Calculated properties

- zincite (ZnO), copper substitutional on zinc next to a missing zinc atom (Cu_{Zn}–v_{Zn}), charge 0, spin 3/2, about C1 symmetry, nucleus: Cu with 4 O at 1.82 to 1.94 Å, part of the defect and with the most spin: HSE06 (remark: transition-metal guests' couplings missed their lab check; sensitive to the k-mesh; much of the isotropic part may be the PAW potential's error; rough, as it's sensitive to the k-mesh; the orbital term is left out, and may be large) isotropic hyperfine coupling constant a_iso for ⁶³Cu -166 MHz
- α-Al2O3 (R-3c), Cu on Al's site, charge 0, spin 1, about C3 symmetry, nucleus: Cu with 6 O at 1.93 to 2.00 Å, part of the defect and with the most spin: PBEsol on HSE06 geometries (remark: transition-metal guests' couplings missed their lab check; much of the isotropic part may be the PAW potential's error; the orbital term is left out, and may be large) isotropic hyperfine coupling constant a_iso for ⁶³Cu -180 MHz
- wurtzite GaN (P6_3mc, #186), copper substitutional on gallium (Cu_{Ga}), charge +1, spin 3/2, about C3v symmetry, nucleus: Cu with 4 N at 1.96 Å, part of the defect and with the most spin: HSE06 (remark: transition-metal guests' couplings missed their lab check; much of the isotropic part may be the PAW potential's error; the orbital term is left out, and may be large) isotropic hyperfine coupling constant a_iso for ⁶³Cu -265 MHz
- α-quartz SiO2 (P3_221, #154), boron substitutional on silicon next to copper in an interstitial position (B_{Si}–Cu_{i}), charge -1, spin 1/2, about C2 symmetry, nucleus: Cu with 2 O at 2.07 Å and 1 Si at 2.34 Å, part of the defect and with the most spin: r2SCAN on HSE06 geometries (remark: transition-metal guests' couplings missed their lab check; this charge is never the stable one; much of the isotropic part may be the PAW potential's error; the orbital term is left out, and may be large) isotropic hyperfine coupling constant a_iso for ⁶³Cu 3436 MHz
- zinc-blende SiGe (F-43m), interstitial Cu, an ordered alloy, charge 0, spin 1/2, about Td symmetry, nucleus: Cu with 4 Si at 2.45 Å and 6 Ge at 2.80 to 2.81 Å, part of the defect and with the most spin: HSE06 (remark: transition-metal guests' couplings missed their lab check; probably depends on the cell's size) isotropic hyperfine coupling constant a_iso for ⁶³Cu 1723 MHz, dipolar ⁶³Cu hyperfine coupling A_dip (A∥ = A_iso + 2A_dip) 0.00 MHz
- bixbyite In2O3, copper substitutional on indium (Cu_{In}), charge +1, spin 3/2, on the In site with 6 O at a mean 2.18 Å, about C1 symmetry, nucleus: Cu with 6 O at 1.99 to 2.08 Å, part of the defect and with the most spin: r2SCAN on HSE06 geometries (remark: transition-metal guests' couplings missed their lab check; the ground state is unsure; much of the isotropic part may be the PAW potential's error; the orbital term is left out, and may be large) isotropic hyperfine coupling constant a_iso for ⁶³Cu -180 MHz
- ordered Hf0.5Zr0.5O2 (Pc, #7), copper substitutional on hafnium (Cu_{Hf}), polar orthorhombic phase, Hf and Zr in alternate (001) planes, charge -1, spin 1, about C1 symmetry, nucleus: Cu with 5 O at 1.93 to 2.09 Å, part of the defect and with the most spin: PBEsol on HSE06 geometries (remark: transition-metal guests' couplings missed their lab check; much of the isotropic part may be the PAW potential's error; the orbital term is left out, and may be large) isotropic hyperfine coupling constant a_iso for ⁶³Cu -165 MHz